Computed values

Task: estimate the r2SCAN-D4//ωB97X-D3(BJ) result for gaseous Fe(acac)3⁺ (triplet, cation of: tris(acetylacetonato)iron) (remark: a ground state's spin is unsure).
Answer: electronic energy of the septet relative to the triplet 1.05 eV